compound; case; method; remark; piezoelectric constant d33,f of a clamped film (along its normal) [pm/V]
Cd-doped wurtzite ZnO with Cd on 8.33% of cation sites; (0001) monodomain film, in-plane biaxial strain +2%, a single quasi-random Zn44Cd4O48 configuration; DFT (LDA); the same calculation in r2SCAN+rVV10 missed its lab check; 8.98
(Mg, Ti)-codoped w-GaN with Mg on 16.7% and Ti on 16.7% of cation sites; (0001) monodomain film, in-plane biaxial strain +2%, a single quasi-random Ga32Mg8Ti8N48 configuration; DFT-r2SCAN; the same calculation in r2SCAN+rVV10 missed its lab check; 6.26